| crystal | system | method | remark | result |
|---|---|---|---|---|
| amorphous InGaZnO4 | 96 O atoms, defect-free, quenched sample 2 | HSE06 on r2SCAN geometries | such values missed their lab check; a learned potential made the glass | average magnitude of the ¹⁷O quadrupole coupling constant C_Q over all O atoms 3.82 MHz; average magnitude of C_Q(¹⁷O) for the 50 O atoms bonded to 3 metals 4.89 MHz; average magnitude of C_Q(¹⁷O) for the 45 O atoms bonded to 4 metals 2.67 MHz |
| dissociation step *SiH3SiH2SiH2 → *SiH2SiH2 + *SiH3 on the (111) facet of NiSi terminated by both Ni and Si | - | RPBE//rev-vdW-DF2 | not checked against measurements | energy change of the surface reaction, each species adsorbed on its own -1.04 eV |
| CH3 on unpassivated C54-TiSi2(001) | adsorbed as the whole molecule, 0.64 per square nanometre | optB88-vdW | the thin slab distorts; the surface is metastable, as it has a lower form | closest bonding distance of adsorbate C to surface Si 1.95 Å |
| SiI on Si-terminated tetragonal MoSi2(112) | - | optB88-vdW//rev-vdW-DF2 | the same calculation in rev-vdW-DF2 missed its lab check; the surface itself rearranges; some starts fell apart, so it may be short-lived | formation energy referenced to gas-phase SiH4, HI and H2 -1.10 eV |